Calculated properties

Formula, Case, Theory, Remark, Result
CaF2(111), "reaction Ca(NMe2)2* → Ca vacancy + Ca(NMe2)2(g) at a top Ca atom (originally bonded to 7 F), 1.52 nm² cell", rev-vdW-DF2//r²SCAN+rVV10, not checked against measurements; a state may be metastable, desorption energy of the etch product 4.83 eV
Au at the Σ13 (431)[-111] symmetric tilt grain boundary in bcc Mo, "solute on the Mo site 2.3 Å away from the interface plane, boundary area of 1.01 nm² per solute atom", r2SCAN, this method missed its lab check, segregation energy from a substitutional site in bulk Mo (negative if bound) -0.57 eV
the reaction Mo(NH2)(CO)4* → Mo(NH2)(CO)3* + CO* on Mo/N-terminated β-Mo2N(001), -, RPBE//rev-vdW-DF2, this method puts whole depositions too far uphill; a ligand is bound by another atom than usual, reaction energy (each species adsorbed separately) 0.37 eV
second transition state in the aqueous cleavage of the Si-O bond of Si(OH)F2-OH by HF2⁻, "3 further explicit waters, etchant at 1 mol/L, associative path; at this point: 2 H transfers", B3LYP-D4/C-PCM, -, Si-O distance (bond to the leaving group) 1.650 Å; magnitude of the imaginary frequency 525 cm-1
amorphous Ga-Zn oxide (Ga:Zn = 1:5), "Zn atom (bonded to 4 O at 1.94 to 2.03 Å) (the lower in coupling of 2 such), defect-free, quenched sample 7", HSE06 on r²SCAN geometries, such values missed their lab check; a learned potential made the glass, quadrupole coupling C_Q of ⁶⁷Zn 16.4 MHz
fluorine-passivated Si(111) surface with one F per outermost Si atom, "B atom (in BCl2; bonded to 2 Cl, and to F of the surface) of reacted BCl3 (split into BCl2F (with F from the slab, with no bond to the surface) and Cl (on Si)), adsorbate coverage of 0.87 per nm²", PBEsol ΔSCF on r²SCAN+rVV10 geometries, not checked against measurements; an idealized termination; other products may be lower, core-level B 1s binding-energy shift (relative to B bonded to 3 Cl in gaseous BCl3) -0.17 eV
Cl adatom (on S face) on free-standing Janus 2H-WSSe monolayer, -, rev-vdW-DF2, not checked against measurements, formation energy when neutral (from Cl2 gas) 0.42 eV
O_i near the a-HfO2/a-Al2O3 interface, "0.1 Å into the amorphous Al2O3 from interface 2, bonded to 1 Al + 2 Hf + 1 O at charge 0, bonded to 1 Al + 2 Hf at charge -2, Fermi level at the VBM of amorphous HfO2, against O2 molecules", HISS, one site in one model; not converged with the cell's size; not checked against measurements, formation energy (charge 0) 0.87 eV; formation energy (charge -1) 3.41 eV